Relaxed structures from a DFT study of a Si dangling bond (backed by three O) near the interface of SiO2 on Si0.75Ge0.25(110) strained to Si

They can include metastable forms and reference structures, such as a clean host or a free molecule. Learned potentials proposed many of the starting structures, and made any amorphous part.

A reaction's end (Ge24H6O73Si128), relaxed in HSE06:
231
Lattice="10.8886 0 0 0 11.5491 0 -0.1192 0.8476 31.2664" pbc="T T T"
Si 1.499 0.325 0.642
Si 1.511 4.099 0.556
Si 7.966 6.084 0.641
Si 7.935 2.17 0.655
Si 2.863 6.043 0.685
Si 1.467 7.906 0.667
Si 2.73 9.886 0.729
Si 2.902 2.207 0.79
Si 8.066 9.943 0.812
Si 6.63 0.226 0.868
Si 6.685 4.141 0.853
Si 6.709 8.039 0.852
Si 0.003 0.308 2.518
Si 9.497 2.208 2.47
Si 0.018 4.127 2.462
Si 9.494 6.027 2.472
Ge 0.013 7.955 2.581
Si 9.539 9.931 2.621
Si 4.027 6.051 2.719
Si 3.99 9.91 2.711
Si 5.348 0.252 2.796
Si 4.05 2.185 2.8
Ge 5.404 4.129 2.826
Ge 5.394 7.998 2.804
Si 1.235 0.274 4.55
Si 8.161 2.198 4.472
Si 1.284 4.166 4.492
Si 8.203 6.048 4.499
Si 6.786 0.295 4.625
Si 2.667 6.051 4.608
Si 1.299 7.946 4.619
Ge 2.643 9.906 4.649
Ge 8.185 9.908 4.605
Ge 2.61 2.204 4.652
Si 6.861 4.134 4.671
Si 6.827 7.948 4.679
Si 10.85 0.246 6.514
Ge 9.466 2.172 6.484
Ge -0.02 4.155 6.497
Si 4.083 6.046 6.504
Si 9.498 6.094 6.467
Si 5.46 0.261 6.565
Ge 4.078 2.212 6.595
Si 5.471 4.149 6.56
Si 5.434 7.975 6.574
Si 10.862 7.984 6.554
Si 4.085 9.902 6.57
Si 9.512 9.892 6.582
Ge 8.123 6.066 8.422
Ge 1.347 0.269 8.472
Si 6.793 0.268 8.491
Si 2.702 2.225 8.534
Si 8.124 2.193 8.469
Si 1.336 4.11 8.481
Si 6.775 4.104 8.494
Ge 2.718 6.054 8.472
Si 1.338 8.001 8.477
Si 6.748 8.011 8.526
Si 2.74 9.876 8.503
Si 8.146 9.901 8.497
Si 9.489 2.19 10.39
Si -0.011 4.087 10.407
Si 4.078 6.091 10.428
Ge 9.547 6.066 10.395
Si 0.02 8.026 10.429
Si 9.514 9.903 10.41
Si -0.035 11.822 10.435
Ge 5.405 11.817 10.444
Si 4.011 2.205 10.465
Ge 5.416 4.127 10.458
Si 5.431 7.99 10.478
Si 4.036 9.863 10.469
Si 8.134 2.195 12.316
Si 1.321 4.103 12.347
Ge 2.676 6.069 12.349
Si 2.678 2.189 12.391
Si 6.785 4.096 12.409
Ge 8.137 6.056 12.381
Si 1.308 8.027 12.403
Si 6.745 7.996 12.433
Si 2.71 9.903 12.415
Ge 8.163 9.902 12.383
Si 1.346 11.806 12.352
Si 6.778 11.838 12.399
Ge 9.526 2.22 14.244
Si 4.058 2.173 14.294
Si 5.425 4.073 14.322
Si 0.014 4.157 14.292
Ge 4.103 6.071 14.327
Si 9.536 6.068 14.302
Si -0.025 7.984 14.349
Ge 0.02 11.781 14.341
Si 5.42 11.829 14.317
Si 5.429 8.039 14.392
Si 4.034 9.924 14.383
Si 9.487 9.866 14.372
Si 1.464 4.101 16.146
Ge 8.078 6.06 16.187
Si 6.758 11.829 16.246
Si 2.783 2.17 16.251
Ge 8.205 2.196 16.262
Si 6.745 4.092 16.25
Si 2.732 6.038 16.262
Si 8.079 9.912 16.256
Si 1.36 11.852 16.326
Ge 1.307 7.976 16.359
Si 6.691 8.024 16.387
Si 2.713 9.926 16.368
Si 9.52 5.94 18.043
Si 0.197 4.2 18.062
Si 4.122 2.182 18.197
Si 9.676 2.332 18.168
Si 5.453 4.106 18.217
Si 4.043 5.985 18.198
Si 10.658 7.979 18.243
Si 9.412 9.98 18.164
Si -0.027 11.818 18.249
Si 5.455 11.797 18.202
Si 5.285 7.948 18.365
Si 4.001 9.98 18.372
O 8.606 5.5 19.345
H 3.2 2.177 19.37
O 8.646 2.754 19.383
O 1.048 4.346 19.48
O 6.433 11.731 19.525
O 6.399 4.098 19.572
O 3.121 5.966 19.557
O 8.535 10.128 19.555
O 0.86 11.596 19.616
O 3.127 10.289 19.746
O 6.091 7.685 19.797
Si 7.973 4.125 19.924
Si 1.919 5.339 20.422
Si 0.287 7.931 20.519
Si 7.427 10.871 20.457
Si 1.774 10.661 20.571
O 1.031 6.561 20.989
O 1.082 9.264 20.98
H 9.861 7.957 21.185
Si 6.116 8.2 21.324
O 6.659 9.721 21.293
O 8.269 4.133 21.485
O 8.076 11.906 21.512
O 2.498 4.519 21.674
O 1.956 11.469 21.946
O 4.641 8.23 22.005
O 6.997 7.227 22.293
O 3.078 2.109 22.581
O 4.946 3.971 22.574
Si 3.351 3.691 22.737
Si 8.719 4.602 22.94
Si 7.698 0.833 23.009
O 6.609 2.015 23.02
O 9.183 6.159 23.012
Si 2.073 0.983 23.154
O 9.951 3.712 23.453
Si 8.107 7.277 23.49
O 0.698 1.688 23.636
Si 6.079 3.417 23.602
Si 4.457 8.347 23.61
O 8.428 8.868 23.663
O 9.03 1.266 23.784
O 7.358 4.386 23.811
O 7.015 11.159 23.776
O 3.23 9.305 23.979
Si 10.203 2.288 24.182
O 4.107 6.881 24.217
O 2.936 4.058 24.267
O 5.838 8.914 24.252
Si 7.239 9.713 24.411
O 2.68 11.79 24.461
H 0.406 9.197 24.825
O 0.807 10.065 24.839
O 5.34 3.28 25.044
Si 2.402 10.278 24.973
O 7.842 6.853 25.051
Si 3.894 3.807 25.557
O 10.117 2.541 25.788
Si 3.606 6.707 25.75
O 2.004 6.964 25.864
O 7.606 9.939 25.965
O 10.296 7.155 26.142
O 9.071 4.887 26.343
O 4.002 5.242 26.304
Si 8.815 6.48 26.293
H 6.668 0.717 26.482
O 3.26 2.698 26.524
O 2.891 10.036 26.503
O 4.37 7.847 26.586
Si 0.81 7.045 26.947
Si 9.47 3.447 26.961
Si 6.782 10.9 26.991
O 5.332 10.265 27.197
Si 4.086 9.277 27.286
O 8.143 2.811 27.648
O 8.138 7.041 27.644
O 1.393 1.316 27.82
O 0.891 5.78 27.916
O 1.012 8.321 27.9
Si 2.663 2.296 27.956
O 10.494 3.603 28.206
O 7.504 10.9 28.435
O 9.887 12.041 28.574
O 2.186 3.645 28.719
O 9.695 9.444 28.734
O 3.763 1.513 28.848
Si 0.805 4.473 28.833
O 3.868 8.889 28.845
O 7.391 4.963 28.944
Si 7.468 3.368 29.013
Si 7.43 6.559 29.006
Si 0.558 12.132 28.985
O 5.948 2.857 29.104
O 5.924 7.15 29.094
Si 0.368 9.196 29.075
O 1.127 10.624 29.148
Si 8.945 10.829 29.104
Si 4.81 2.084 29.934
Si 4.769 7.995 29.856
O 8.319 2.931 30.333
O 8.315 6.991 30.305
O 0.677 1.332 30.416
O 0.562 4.861 30.383
O 0.493 8.527 30.537
O 3.782 6.994 30.661
O 8.843 10.919 30.706
O 5.517 0.925 30.806
O 3.995 3.062 30.929
O 5.516 9.002 30.871
H 3.561 10.752 30.862
H 5.589 5.031 31.006

A reaction's end (Ge24H6O73Si128), relaxed in HSE06:
231
Lattice="10.8886 0 0 0 11.5491 0 -0.1192 0.8476 31.2664" pbc="T T T"
Si 1.492 0.316 0.646
Si 1.514 4.094 0.552
Si 7.961 6.089 0.644
Si 7.938 2.168 0.66
Si 2.866 6.034 0.688
Si 1.468 7.899 0.684
Si 2.727 9.88 0.739
Si 2.897 2.194 0.781
Si 6.699 8.042 0.842
Si 8.069 9.936 0.791
Si 6.637 0.22 0.861
Si 6.687 4.14 0.852
Si -0.004 0.301 2.518
Si 9.496 2.204 2.475
Si 0.017 4.123 2.457
Si 9.492 6.025 2.474
Ge 0.015 7.949 2.593
Si 9.535 9.922 2.611
Si 4.029 6.051 2.721
Si 3.991 9.911 2.717
Si 5.35 0.251 2.789
Si 4.053 2.185 2.789
Ge 5.407 4.129 2.826
Ge 5.393 7.999 2.801
Si 1.233 0.271 4.547
Si 8.161 2.195 4.475
Si 1.284 4.164 4.488
Si 8.203 6.044 4.5
Si 6.786 0.292 4.621
Ge 2.611 2.201 4.642
Si 2.667 6.049 4.609
Si 1.3 7.944 4.627
Ge 8.185 9.905 4.599
Si 6.861 4.131 4.672
Si 6.827 7.945 4.676
Ge 2.642 9.905 4.652
Si 10.85 0.245 6.513
Ge 9.466 2.171 6.486
Ge -0.019 4.153 6.495
Si 4.083 6.044 6.506
Si 9.498 6.091 6.467
Si 5.46 0.259 6.561
Ge 4.076 2.209 6.589
Si 5.47 4.147 6.561
Si 5.434 7.973 6.572
Si 10.861 7.982 6.559
Si 4.085 9.9 6.571
Si 9.512 9.891 6.579
Ge 8.123 6.065 8.422
Ge 1.347 0.268 8.471
Si 6.792 0.268 8.488
Si 2.702 2.223 8.53
Si 8.125 2.192 8.47
Si 1.336 4.108 8.48
Si 6.774 4.103 8.495
Ge 2.718 6.053 8.473
Si 1.338 8 8.48
Si 6.748 8.01 8.524
Si 2.741 9.875 8.504
Si 8.146 9.9 8.494
Si 9.49 2.189 10.391
Si -0.011 4.086 10.407
Si 4.078 6.09 10.429
Ge 9.547 6.065 10.395
Si 0.019 8.025 10.431
Si 9.514 9.903 10.409
Si -0.035 11.822 10.435
Ge 5.405 11.817 10.442
Si 4.01 2.204 10.463
Ge 5.416 4.127 10.459
Si 5.431 7.99 10.477
Si 4.037 9.863 10.47
Si 8.135 2.196 12.317
Si 1.321 4.104 12.346
Si 2.678 2.189 12.389
Si 6.785 4.096 12.41
Ge 2.677 6.07 12.351
Ge 8.137 6.056 12.381
Si 1.309 8.027 12.405
Si 6.745 7.996 12.432
Si 2.71 9.903 12.415
Ge 8.164 9.902 12.383
Si 1.346 11.806 12.351
Si 6.778 11.839 12.397
Ge 9.527 2.221 14.246
Si 4.058 2.174 14.293
Si 5.426 4.074 14.323
Si 0.014 4.158 14.292
Ge 4.103 6.072 14.33
Si 9.536 6.069 14.301
Ge 0.02 11.782 14.341
Si 5.42 11.83 14.315
Si -0.024 7.985 14.351
Si 5.429 8.04 14.391
Si 4.034 9.925 14.383
Si 9.488 9.866 14.373
Si 1.464 4.104 16.147
Si 2.782 2.172 16.25
Ge 8.081 6.063 16.187
Si 6.759 11.831 16.243
Ge 8.206 2.197 16.264
Si 6.748 4.094 16.251
Si 2.732 6.04 16.266
Si 8.08 9.913 16.257
Si 1.36 11.853 16.326
Ge 1.306 7.978 16.362
Si 6.692 8.026 16.386
Si 2.714 9.927 16.368
Si 9.522 5.947 18.044
Si 0.196 4.205 18.063
Si 4.123 2.184 18.194
Si 9.676 2.337 18.171
Si 5.457 4.106 18.218
Si 4.047 5.983 18.2
Si 10.66 7.984 18.249
Si 9.409 9.983 18.169
Si -0.03 11.822 18.248
Si 5.455 11.799 18.196
Si 5.289 7.947 18.367
Si 4.004 9.98 18.37
O 8.603 5.506 19.342
H 3.201 2.178 19.368
O 8.65 2.76 19.387
O 1.045 4.354 19.483
O 6.434 11.738 19.517
O 6.4 4.099 19.574
O 3.132 5.953 19.564
O 8.531 10.13 19.559
O 0.86 11.601 19.613
O 3.13 10.298 19.743
O 6.103 7.682 19.794
Si 7.975 4.132 19.927
Si 1.923 5.338 20.427
Si 0.3 7.938 20.525
Si 7.421 10.877 20.457
Si 1.779 10.672 20.568
O 1.048 6.57 20.993
O 1.09 9.275 20.985
H 9.876 7.961 21.194
Si 6.108 8.204 21.32
O 6.641 9.728 21.285
O 8.277 4.149 21.486
O 8.067 11.918 21.506
O 2.491 4.507 21.678
O 1.967 11.494 21.936
O 4.613 8.224 21.965
O 6.977 7.241 22.31
O 3.097 2.117 22.636
O 4.947 3.989 22.578
Si 3.354 3.706 22.755
Si 8.719 4.624 22.942
Si 7.694 0.846 23.006
O 6.607 2.031 23.014
O 9.172 6.186 23.011
Si 2.069 0.99 23.161
O 9.954 3.74 23.46
Si 8.09 7.295 23.507
O 0.696 1.708 23.625
Si 6.083 3.431 23.604
Si 4.42 8.356 23.566
O 8.386 8.883 23.701
O 9.033 1.288 23.763
O 7.36 4.403 23.811
O 7.015 11.169 23.762
O 3.162 9.277 23.94
Si 10.2 2.306 24.174
O 4.114 6.891 24.205
O 5.779 8.955 24.199
O 2.944 4.108 24.28
Si 7.181 9.732 24.436
O 2.632 11.758 24.469
H 0.315 9.182 24.838
O 0.739 10.04 24.81
Si 2.332 10.239 24.939
O 5.343 3.308 25.048
O 7.853 6.849 25.069
Si 3.909 3.85 25.563
O 10.128 2.542 25.783
Si 3.661 6.75 25.751
O 2.068 7.028 25.907
O 7.437 9.925 26.006
O 10.333 7.15 26.145
O 4.045 5.286 26.316
Si 8.843 6.484 26.299
O 9.104 4.893 26.351
O 3.254 2.74 26.523
O 4.467 7.926 26.536
O 2.812 9.977 26.479
Si 6.987 11.326 26.835
Si 9.49 3.448 26.961
Si 0.843 7.039 26.961
Si 4.024 9.279 27.286
O 5.137 10.522 27.324
O 8.167 2.832 27.663
O 8.174 7.041 27.654
H 4.702 11.318 27.671
O 1.431 1.288 27.826
Si 2.682 2.292 27.949
O 0.954 5.737 27.879
O 1.015 8.284 27.957
O 10.53 3.584 28.199
O 7.506 10.901 28.377
O 9.903 12.025 28.561
O 9.697 9.438 28.732
O 3.833 1.482 28.78
O 2.211 3.61 28.757
Si 0.834 4.457 28.829
O 3.844 8.835 28.829
Si 7.492 3.381 29.024
O 7.412 4.975 28.965
Si 7.45 6.571 29.008
Si 0.566 12.113 28.984
O 5.966 2.88 29.122
O 5.933 7.144 29.084
Si 0.356 9.187 29.101
Si 8.923 10.823 29.074
O 1.139 10.606 29.153
Si 4.834 2.076 29.92
Si 4.771 7.969 29.853
O 8.338 2.937 30.344
O 8.321 7.01 30.313
O 0.687 1.32 30.411
O 0.578 4.874 30.37
O 0.467 8.534 30.57
O 3.786 6.971 30.662
O 8.835 10.917 30.684
O 5.532 0.913 30.79
O 3.972 3.022 30.899
O 5.5 8.995 30.86
H 3.558 10.75 30.87
H 5.582 5.019 31.012
